When Mn2Se3 (space group #148) is calculated with HSE06, the net magnetization is 1.6 μB per atom. We ran GGA-PBEsol on Ca3Ga4Si2 (space group C2/m) and found that its D(E) averaged from about 0.2 eV below to about 0.2 eV above EF is 0.307 states/eV per atom, its Voigt–Reuss–Hill shear modulus is 43.99 GPa, its VRH Young's modulus is 105.5 GPa, its Poisson's ratio (Hill) is 0.199, its isotropic aggregate VP is 5.451 km/s and its polycrystalline shear wave velocity is 3.343 km/s. We ran HSEsol on the BaZnAlSi2 (100) surface (space group #119) (d_slab = 8.9 Å) (remark: doubtful: it includes the strain energy of another functional's geometry) and found that its E_surf is 0.8 J/m^2. When Zr5Mo (space group #123) is calculated with MACE-MPA-0 (machine-learned potential), the lowest Γ-point phonon frequency excluding acoustic modes (imaginary reported as negative) is 55.38 cm⁻¹. When Nb2MnRu3 (space group #123) is calculated with r²SCAN, the volume is 15 Å^3/atom. When the Ti2Pt3 (010) surface (space group #63) (d_slab = 9.5 Å) is calculated with rev-vdW-DF2, the calculated band gap Eg is 0.0 eV. When a (10-10)-cut slab of Hf3RhCo2Al3 (thickness: approx. 12 Å, indexing: ordered cell) is calculated with HSE06, the D(E) averaged from about 0.2 eV below to about 0.2 eV above EF is 0.554 states/eV per atom. We ran HSE06 on the point defect C_{Be} in B3 BeS (on 1 of 27 sublattice sites) (remark: doubtful: it includes the strain energy of another functional's geometry) and found that its substitution energy is 7.8 eV.